Within LC-ωPBE-D3(BJ)/SMD//B3LYP-D4, hydrolysis of the Ga–O bond in the Ga2O3 cluster model Ga(OH)2(H2O)-OGa(OH)2(H2O) by H2O in aqueous solution (3 extra explicit H2O, pure water, hydrolysis reaction) (remark: this method missed its lab check; the change with temperature is unreliable; the metal has fewer neighbors than in many solids, so may react far more easily than its film; the metal may hold too few waters; ωB97M-V's barriers on metals are below measured ones; forms with a further bridge, which can be much lower, were left out) is found to have a log10 of the reaction rate per bond in 1/s from the Eyring equation for pure water at 80 °C of 6.7 and a log10 of the reaction rate per bond in 1/s from the Eyring equation for pure water at 160 °C of 5.8.
Within r2SCAN-D4/SMD//B3LYP-D4, the aqueous cleavage of the Si-O bond of Si(OSiH3)F2-OSiH3 (a cluster model of SiO2) by water (helped by acetic acid) (3 additional explicit water molecules, 1 M etchant, associative mechanism) (remark: this method missed its lab check; the change with temperature is unreliable) is found to have a log10 of the pseudo-first-order Eyring rate constant per bond in s⁻¹ at 80 °C and 1 mol/L etchant of 4.8.
Within PBE0-D3(BJ)/SMD//B3LYP-D4, the aqueous oxidation of the Si-B bond of Si(OH)3-BH3⁻ (a cluster model of boron-doped silicon) by peracetic acid (microsolvated by 3 additional waters, 1 mol/L etchant, concerted oxidation) (remark: this method missed its lab check; the change with temperature is unreliable) is found to have a log10 of the pseudo-first-order Eyring rate constant per bond in s⁻¹ at 80 °C and 1 mol/L etchant of -1.6.
Within ωB97M-V/C-PCM//B3LYP-D4, the breaking of the Si–H bond in SiF3-H by aqueous HF2⁻ (3 additional explicit water molecules, 1 M etchant, associative mechanism) (remark: this method missed its lab check; the change with temperature is unreliable; rough, as its top isn't a saddle) is found to have a log10 of the pseudo-first-order Eyring rate constant per bond in s⁻¹ at 80 °C and 1 mol/L etchant of 6.4.
Within LC-ωPBE-D3(BJ)/SMD//B3LYP-D4, the aqueous cleavage of the Si-C bond of Si(OH)3-CH2NH2 (a cluster model of a low-k film, as made or after a plasma) by OH⁻ (3 additional explicit water molecules, 1 M etchant, associative mechanism) (remark: this method missed its lab check; the change with temperature is unreliable) is found to have a log10 of the pseudo-first-order Eyring rate constant per bond in s⁻¹ at 80 °C and 1 mol/L etchant of -3.9.
Al–N bond cleavage in Al(OH)2(H2O)-NHAl(OH)2(H2O) (a cluster model of AlN) by HF in aqueous solution (with 3 extra explicit water molecules and 1 M etchant, route where the new group first attaches to the metal) was studied in ωB97M-V/C-PCM//B3LYP-D4 (remark: this method missed its lab check; the change with temperature is unreliable; the metal has fewer neighbors than in many solids, so may react far more easily than its film; the metal may hold too few waters; ωB97M-V's barriers on metals are below measured ones; forms with a further bridge, which can be much lower, were left out), where its log10 of the pseudo-first-order Eyring rate constant per bond in s⁻¹ at 80 °C and 1 mol/L etchant equals 6.9.
Within r2SCAN-D4/SMD//B3LYP-D4, the aqueous cleavage of the Si-O bond of Si(CH3)3-OSi(OH)3 (a cluster model of a silylated oxide or low-k film) by HCl (3 extra explicit H2O, [preassociated etchant] = 1 M, direct route, no adduct) (remark: this method missed its lab check; the change with temperature is unreliable) is found to have a log₁₀(k_TST/s⁻¹) per bond (80 °C, [preassociated etchant] = 1 M) of -4.5.
HF2⁻-mediated Si–N bond breaking in the SiF3-NHSiH3 cluster model of silicon nitride in water (no further explicit waters, etchant at 1 mol/L, associative path) was studied in PBE0-D3(BJ)/SMD//B3LYP-D4 (remark: this method missed its lab check; the change with temperature is unreliable; with so few waters the separated reactants lie too high, so the etchant seems too reactive; ωB97M-V's Si-N barriers are far below those from measured etch rates), where its log10 of the pseudo-first-order Eyring rate constant per bond in s⁻¹ at 80 °C and 1 mol/L etchant equals 7.0.
Within LC-ωPBE-D3(BJ)/SMD//B3LYP-D4, Si–O bond cleavage in Si(OH)3-OSiH3 (a cluster model of SiO2) by HF in aqueous solution (1 further explicit water, etchant at 1 mol/L, associative path) (remark: this method missed its lab check; the change with temperature is unreliable) is found to have a log10 of the pseudo-first-order Eyring rate constant per bond in s⁻¹ at 80 °C and 1 mol/L etchant of 0.0.
the Si-H cleavage reaction between the HF2⁻ anion and SiGe in aqueous media (cluster model: Si(GeH3)2(SiH3)-H) (3 additional explicit water molecules, 1 M etchant, associative mechanism) was studied in LC-ωPBE-D3(BJ)/SMD//B3LYP-D4 (remark: this method missed its lab check; the change with temperature is unreliable), where its log10 of the pseudo-first-order Eyring rate constant per bond in s⁻¹ at 80 °C and 1 mol/L etchant equals -2.5.
Within r2SCAN-D4/SMD//B3LYP-D4, the aqueous-phase reaction of H2O with GeH(GeH3)F-GeH3 (Ge cluster model) that breaks the Ge-Ge bond (model with 3 extra explicit waters, reacting associatively in pure water) (remark: this method missed its lab check; the change with temperature is unreliable; ωB97M-V's barriers for Ge and SiGe are far above those from measured etch rates) is found to have a log10 of the reaction rate per bond in 1/s from the Eyring equation for pure water at 80 °C of -7.7 and a log10 of the reaction rate per bond in 1/s from the Eyring equation for pure water at 160 °C of -5.4.
the aqueous cleavage of the Si-H bond of Si(OH)3-H by HF2⁻ (3 further explicit waters, etchant at 1 mol/L, associative path) was studied in DLPNO-CCSD(T)/CBS//B3LYP-D4 plus ωB97M-V/SMD solvation (remark: this method missed its lab check; the change with temperature is unreliable), where its log10 of the pseudo-first-order Eyring rate constant per bond in s⁻¹ at 80 °C and 1 mol/L etchant equals 2.3.
the aqueous cleavage of the Si-Si bond of Si(OH)-Si under the dimer of a nine-atom cage cut from Si(100) and capped with H (a cluster model of silicon) by HF (3 additional explicit water molecules, 1 M etchant, associative mechanism) was studied in r2SCAN-D4/SMD//B3LYP-D4 (remark: this method missed its lab check; the change with temperature is unreliable), where its log10 of the pseudo-first-order Eyring rate constant per bond in s⁻¹ at 80 °C and 1 mol/L etchant equals 0.4.
OH⁻-mediated Si–N bond breaking in the Si(OH)3-NH2 cluster model of silicon nitride in water (4 additional explicit water molecules, 1 M etchant, associative mechanism) was studied in r2SCAN-D4/SMD//B3LYP-D4 (remark: this method missed its lab check; the change with temperature is unreliable; ωB97M-V's Si-N barriers are far below those from measured etch rates), where its log10 of the pseudo-first-order Eyring rate constant per bond in s⁻¹ at 80 °C and 1 mol/L etchant equals 5.1.
HF attack on cluster-modeled low-k organosilicate (Si(OSiH3)(OH)2-CH3) in water with Si-C bond rupture (3 additional explicit water molecules, 1 M etchant, associative mechanism) was studied in PBE0-D3(BJ)/SMD//B3LYP-D4 (remark: this method missed its lab check; the change with temperature is unreliable), where its log10 of the pseudo-first-order Eyring rate constant per bond in s⁻¹ at 80 °C and 1 mol/L etchant equals -12.5.
hydrolysis of the Ti–O bond in the TiO2 cluster model Ti(OH)3-OTi(OH)3 by H2O in aqueous solution (3 extra explicit H2O, pure water, hydrolysis reaction) was studied in r2SCAN-D4/SMD//B3LYP-D4 (remark: this method missed its lab check; the change with temperature is unreliable; the metal has fewer neighbors than in many solids, so may react far more easily than its film; the metal may hold too few waters; ωB97M-V's barriers on metals are below measured ones; forms with a further bridge, which can be much lower, were left out), where its log10 of the reaction rate per bond in 1/s from the Eyring equation for pure water at 80 °C equals 5.5 and its log10 of the reaction rate per bond in 1/s from the Eyring equation for pure water at 160 °C equals 5.1.
the aqueous cleavage of the Si-N bond of SiH2(NH2)-NHSiH3 (a cluster model of hydrogen-rich nitride or polysilazane) by F⁻ (3 additional explicit water molecules, 1 M etchant, associative mechanism) was studied in DLPNO-CCSD(T)/CBS//B3LYP-D4 plus ωB97M-V/SMD solvation (remark: this method missed its lab check; the change with temperature is unreliable; ωB97M-V's Si-N barriers are far below those from measured etch rates), where its log10 of the pseudo-first-order Eyring rate constant per bond in s⁻¹ at 80 °C and 1 mol/L etchant equals -0.1.
Within PBE0-D3(BJ)/SMD//B3LYP-D4, the aqueous oxidation of the Si-Si bond of SiH(OSiH3)2-SiH3 (a cluster model of silicon's native oxide) by H2O2 (3 further explicit waters, etchant at 1 mol/L, multistep oxidation) (remark: this method missed its lab check; the change with temperature is unreliable) is found to have a log10 of the pseudo-first-order Eyring rate constant per bond in s⁻¹ at 80 °C and 1 mol/L etchant of -2.5.
H3O⁺-assisted Si–O scission of SiF3-OSi(NH2)3 (SiON cluster model) by HF in water (microsolvated by 3 additional H2O, c(preassociated etchant) = 1 mol/L, associative path) was studied in ωB97M-V/C-PCM//B3LYP-D4 (remark: this method missed its lab check; the change with temperature is unreliable), where its log₁₀(k_TST/s⁻¹) per bond (80 °C, [preassociated etchant] = 1 M) equals 6.2.
the aqueous etch step in which water breaks the Ge-O bond of Ge(OH)2F-OSiH3 (cluster model for SiGe oxide) (model with 3 extra explicit waters, reacting associatively in pure water) was studied in ωB97M-V/C-PCM//B3LYP-D4 (remark: this method missed its lab check; the change with temperature is unreliable), where its log10 of the reaction rate per bond in 1/s from the Eyring equation for pure water at 80 °C equals 8.1 and its log10 of the reaction rate per bond in 1/s from the Eyring equation for pure water at 160 °C equals 7.4.
Within r2SCAN-D4/SMD//B3LYP-D4, the aqueous cleavage of the Sn-O bond of Sn(OH)3-OSn(OH)3 (a cluster model of SnO2) by F⁻ (2 further explicit waters, etchant at 1 mol/L, a path on which the metal first binds the new group) (remark: this method missed its lab check; the change with temperature is unreliable; the metal has fewer neighbors than in many solids, so may react far more easily than its film; the metal may hold too few waters; ωB97M-V's barriers on metals are below measured ones; forms with a further bridge, which can be much lower, were left out) is found to have a log10 of the pseudo-first-order Eyring rate constant per bond in s⁻¹ at 80 °C and 1 mol/L etchant of 6.2.
the aqueous cleavage of the Al-O bond of [AlF2(H2O)3-OH2]⁺ by water (water exchange in pure water, 3 additional explicit water molecules) was studied in DLPNO-CCSD(T)/CBS//B3LYP-D4 plus ωB97M-V/SMD solvation (remark: this method missed its lab check; the change with temperature is unreliable; ωB97M-V's barriers on metals are below measured ones), where its log10 of the reaction rate per bond in 1/s from the Eyring equation for pure water at 80 °C equals 6.8 and its log10 of the reaction rate per bond in 1/s from the Eyring equation for pure water at 160 °C equals 6.3.
Within r2SCAN-D4/SMD//B3LYP-D4, Si–C bond oxidation by H2SO5 in aqueous solution for the SiF3-CH3 cluster model of low-k organosilicate glass (3 more explicit waters, c(etchant) = 1 mol/L, etchant preassembled, oxidation in multiple steps) (remark: this method missed its lab check; the change with temperature is unreliable; B3LYP-D4 and ωB97M-V disagree, so the saddle may be misplaced) is found to have a log₁₀(k_TST/s⁻¹) per bond (80 °C, [preassociated etchant] = 1 M) of -3.2 and a log₁₀(k_TST/s⁻¹) per bond (130 °C, [preassociated etchant] = 1 M) of -2.4.
aqueous-phase scission of the silicon–oxygen bond in Si(OH)3-OSiH3 (a molecular model for SiO2) by the HF2⁻ ion (2 additional explicit water molecules, 1 M etchant, associative mechanism) was studied in LC-ωPBE-D3(BJ)/SMD//B3LYP-D4 (remark: this method missed its lab check; the change with temperature is unreliable), where its log10 of the pseudo-first-order Eyring rate constant per bond in s⁻¹ at 80 °C and 1 mol/L etchant equals 4.0.